Calculated properties

Q: What does PBEsol ΔSCF on r²SCAN+rVV10 geometries give for a Cl atom (bonded to Ti of the surface; one of 2 alike) of reacted MoCl5 (split into Cl3Mo (on Si and Ti) and 2 × Cl (on Ti)) on clean (001) face of TiSi2 in the C54 structure (at a coverage of 0.64/nm²) (remark: not checked against measurements; the thin slab distorts; the surface is metastable, as it has a lower form; may be in another magnetic state; other products may be lower)?
A: The Cl 2p3/2 BE shift (after adding the work function of the surface without adsorbates, reference: Cl attached to H in HCl vapor) is -5.63 eV.

Q: What does r²SCAN+rVV10//rev-vdW-DF2 give for the surface reaction AlI3_ad → AlI2_ad + I_ad on Al-terminated Al3Ti(110) in the presence of 10.0 coadsorbed Cl per nm² (surface cell area 1.4 nm²) (remark: the same calculation in rev-vdW-DF2 missed its lab check on clean surfaces' barriers; the layer has a lower arrangement that the search missed; the surface itself rearranges; may include the slab's own magnetism; may include a further rebuilding of the surface; it binds differently on the clean surface)?
A: The ETS(covered) − ETS(clean), both relative to the gas phase is 2.93 eV.

Task: estimate the LDA on r²SCAN+rVV10 geometries result for an isolated slab with 6 metal-atom layers built from bulk ferroelectric Pca21 Hf0.5Zr0.5O2 in the (010) orientation (polar axis c, Hf and Zr in alternate planes, 2×1 cell, bare, doped with 2 Gd for Hf and 1 O vacancy per 53 Å² cell, dopants in the outermost cation layer) (remark: not checked against measurements).
Answer: ΔE_sol (host + bixbyite Gd2O3 → doped host + monoclinic HfO2) -0.298 eV per Gd and change in vacuum-level offset upon doping (face nearer the dopants minus far face) -1.63 eV

Q: What does DFT-PBEsol give for the band of the Si-O stretch of O bonded to Ga and Si (one mode per cell) at the reacting site after the step O-H* + Si(OEt)4 → O-Si(OEt)3* + EtOH on amorphous InGaZnO4 with 6.9 OH per nm² (1.2 nm² cell) (remark: one small patch, and a learned potential made the glass; the product may have lower forms)?
A: The bond length averaged over the stretching bonds is 1.610 Å.

Q: What does rev-vdW-DF2 in Quantum ESPRESSO on VASP's geometries give for a bilayer of GaSe-type In2SSe (S-In-In-Se from the bottom) midway between AbbA BccB and AbbA CaaC stacking (atomic planes listed from the bottom, A/B/C for anions and a/b/c for cations) (remark: not checked against measurements; sensitive to the choice of valence shells)?
A: The energy referenced to the AbbA BccB configuration is 19.26 meV per unit cell.

Task: estimate the DFT-PBEsol result for Cl hopping along the Ir/TiN coincidence interface (Ir(111) ∥ TiN(111), Ti-terminated) (16:13 heterointerface supercell, azimuthal angle 13.9°, misfit strain of 0.8% and 0.8% accommodated in TiN) (remark: the same calculation in r2SCAN missed its lab check; an idealized interface).
Answer: E_seg relative to the most stable bulk Ir site (negative = bound) -2.09 eV

Q: What does r²SCAN + T-matrix give for substitutional Ni (Ni_Ge) in diamond-cubic Ge (uncharged) (remark: not checked against measurements; rough, as its electronic state depends on the k-points)?
A: The lowest phonon resonance frequency (sharp or broad resonance) in the scattering phase shifts is 0.94 THz.

Task: estimate the r²SCAN+rVV10 result for MeOH adsorbed on bare β-Si3N4(10-10) (not dissociated, surface concentration 0.76E14 cm-2) (remark: not checked against measurements).
Answer: adsorption energy, defined as E(adsorbate/surface) − E(surface) − E(free adsorbate) -1.91 eV

Q: What does DFT-r2SCAN give for an O atom (bonded to 1 In, 2 Ga and 1 Zn; to 2 Ga and 1 Zn without the defect; 2.39 Å from the defect) at an O vacancy with one H 2.6 Å away (charge -1; as H on metal; the missing O was bonded to 1 In and 2 Ga; the metals nearest to the vacant site are Ga at 1.4 Å, In at 1.9 Å, Ga at 2.1 Å, Zn at 3.1 Å and Ga at 3.4 Å) in In-Ga-Zn oxide (amorphous, 1:4:1 metal atomic ratio) (remark: not checked against measurements; a learned potential made the glass; metals trap two of the electrons, and in HSE06 such forms are almost never as stable as charge +1; without the cell's charged background, about 0.2 eV higher per unit of positive charge; with the core hole its sign may differ)?
A: The ΔEB(O 1s, initial state) with respect to the pristine-film O average is -0.01 eV and the initial-state oxygen 1s core-electron binding energy minus that of the same atom without the defect is 0.01 eV.

Q: What does DFT-HSE06 give for an interstitial K atom adjacent to substitutional C on the O site (K_i–C_O) in alpha-quartz SiO2 (charge 0, spin 1/2, about C1 symmetry, nucleus: Si with 3 O at 1.61 to 1.62 Å and 1 C at 1.82 Å, 1.82 Å from the atom with the most spin) (remark: the isotropic part lacks core polarization)?
A: The Si-29 contact hyperfine constant is 44.5 MHz and the axial component b of the ²⁹Si hyperfine tensor (A∥ = a + 2b) is -1.15 MHz.

Task: estimate the optB88-vdW on rev-vdW-DF2 geometries result for an ordered monolayer of the alkyne C10H18 (R-C≡CH → RCC* + ½ H2, R = octyl) on clean Rh(111) (grafting density 4.6 molecules/nm², 2 per simulation cell) (remark: not checked against measurements; noisy by about 0.05 eV).
Answer: φ (uncoated substrate) 5.46 eV

Q: What does PBEsol + harmonic transition-state theory on rescaled r²SCAN geometries and vibrations give for interstitial P (P_i) diffusion in Ta [Im-3m] (p(P2) = 1 bar, dilute-solution approximation, compound formation neglected) (remark: not checked against measurements; beyond the dilute limit, so only a formal value)?
A: The log10 permeability in atoms/(m·s) at 100 °C is 13.1, the log10 permeability in atoms/(m·s) at 400 °C is 15.3 and the log10 permeability in atoms/(m·s) at 800 °C is 16.4.

Task: estimate the HSE06-D3(BJ)//r²SCAN+rVV10 result for the reaction H* + H* → H2(g) (recombinative desorption) at two top atoms that face each other across a trough (Ge-H and Sn-H) on H-covered Ge(110) (1.36 nm² surface cell) (remark: r2SCAN+rVV10 missed its lab check on barriers).
Answer: activation barrier 1.39 eV, backward barrier from the adsorbed products 0.04 eV and overall activation energy, largest rise from any state to a later one, with desorption included 1.44 eV

Task: estimate the transition-state theory with Eckart tunneling on PBE0-D3(BJ)//ωB97X-D3(BJ) result for the gas-phase abstraction PtCl2(CO)2 + GeH3 → PtCl(CO)2 + GeH3Cl (remark: not checked against measurements; overstated, as the saddle lies below the reactants; strong spin-orbit coupling is left out).
Answer: log10(k∞/cm³ molecule⁻¹ s⁻¹) at 100 °C -9.8, log10(k∞/cm³ molecule⁻¹ s⁻¹) at 200 °C -10.3, log10(k∞/cm³ molecule⁻¹ s⁻¹) at 300 °C -10.8 and log10(k∞/cm³ molecule⁻¹ s⁻¹) at 400 °C -11.2

Task: estimate the PBE0-D3(BJ)/SMD//B3LYP-D4 result for the aqueous cleavage of the Si-O bond of Si(CH3)F2-OSiH3 (a cluster model of a low-k organosilicate) by HF with H3O⁺ (3 further explicit waters, etchant at 1 mol/L, its parts already together, associative path) (remark: this method missed its lab check; the change with temperature is unreliable).
Answer: log10(k_Eyring/s⁻¹) per bond at 80 °C with 1 mol/L pre-associated etchant 0.8

Task: estimate the ωB97M-V/SMD//B3LYP-D4 result for Ge–Si bond oxidation by aqueous H2O2/HF in the Ge(OH)3-SiH3 cluster model of SiGe (+3 explicit H2O, [preassociated etchant] = 1 M, stepwise oxidation) (remark: this method missed its lab check).
Answer: ΔEel(separated reactants → reactant complex) -39.6 kJ/mol, electronic energy of the first transition state (Si–F bond formation with 2 hydrogen transfers) with respect to the isolated reactants -5.8 kJ/mol, electronic energy of the first intermediate relative to the separated reactants (with the bond whole) -44.4 kJ/mol, electronic energy of the second intermediate relative to the separated reactants (with the bond broken and nothing in its place) -62.6 kJ/mol, E_rel of TS3 (2 H transfers, electronic energy, zero at isolated reactants) -59.0 kJ/mol and electronic energy of the third intermediate relative to the separated reactants (with the bond broken and nothing in its place) -97.6 kJ/mol

Q: What does HSE06+rVV10 on r²SCAN+rVV10 geometries give for single Pb atom on freestanding monolayer 1H-WSe2 with one W and three adjacent Se atoms removed from the upper face (remark: not checked against measurements; leaving the opening costs more)?
A: The top-to-bottom penetration barrier (Eb) from the as-landed adsorbed state is 1.15 eV, the penetration barrier from below, relative to the landing site is 1.13 eV and the energy barrier for passing through the monolayer from its lowest-energy site is 1.26 eV.

Task: estimate the r²SCAN+rVV10//rev-vdW-DF2 result for Cl/MoSi2(112) (tetragonal, Si termination, I precoverage 5.6 nm⁻²) (surface cell area 1.24 nm²) (remark: the same calculation in rev-vdW-DF2 missed its lab check on clean surfaces; the surface itself rearranges; the search may have missed a lower arrangement of the layer).
Answer: energy of adsorption (negative = exothermic) -3.11 eV and adsorption energy difference from the bare surface (positive if weaker) 0.77 eV

Q: What does DFT (LDA) give for O-deficient, Na-doped monoclinic ZrO2 (P21/c), 6.25% of cation sites holding Na and 4.69% of O sites empty for charge neutrality (zero stress, one Zr30Na2O61 special quasirandom structure (SQS)) (remark: not checked against measurements)?
A: The smallest of the three pseudocubic lattice parameters is 5.103 Å, the intermediate axis length of the pseudocubic unit cell is 5.166 Å and the longest pseudocubic lattice parameter is 5.267 Å.

Q: What does LAK on r²SCAN geometries give for an O atom (bonded to 3 Ga at 1.83 to 1.94 Å) in amorphous gallium-zinc oxide (5:1 Ga:Zn) (melt-quench model no. 5, without defects) (remark: such values missed their lab check; a learned potential made the glass)?
A: The ¹⁷O C_Q is 4.80 MHz.

Task: estimate the DFT-r2SCAN result for decohesion at a (01-12) layer of interstitial hydrogen atoms in Al2O3 [R-3c] (corundum-type structure, 4.1 H per nm² or 1 per primitive cell of the plane, neutral cell, cut between atomic planes 1.35 Å apart, with O outermost on both sides, with H on the relaxed surface after cleaving) (remark: may depend on the slab's thickness; may be a surface state).
Answer: energy to raise an electron from the highest filled state to the vacuum level at the face with H 3.91 eV

Task: estimate the PBEsol ΔSCF on r²SCAN+rVV10 geometries result for a surface O atom (bonded to Zn, and to Si of the adsorbate; 0.1 Å above the adsorbate-free surface's top heavy atom) beside the adsorbed product of the step O-H* + SiH3(NiPr2) → O-SiH3* + HNiPr2 on hydroxylated wurtzite ZnO(0001), with 5.6 bridging OH per nm² (coverage 0.92 per nm²) (remark: its lab check passed, but had no case like this; the slab has an unscreened polarization field; the slab's own field lowers the top's lines by roughly 0.2 eV against the substrate's; the product may have lower forms).
Answer: BE(O 1s) relative to E_vac of the surface prior to adsorption (single-line experimental calibration) 534.07 eV and EB(O 1s) − EB(substrate O 1s) 0.55 eV

Q: What does binary-encounter-Bethe (BEB) theory on G0W0 levels//ωB97X-D3(BJ) give for gaseous pyrazole (remark: this method missed its lab check)?
A: The σ_max (total electron-impact ionization) is 11.0 Å².

Q: What does LAK on r²SCAN geometries give for a Zn atom (bonded to 5 O at 1.93 to 2.14 Å) in In-Ga-Zn oxide (amorphous, 2:1:2 metal atomic ratio) (melt-quench model no. 5, without defects) (remark: such values missed their lab check; a learned potential made the glass)?
A: The ⁶⁷Zn quadrupolar coupling constant C_Q is -12.0 MHz.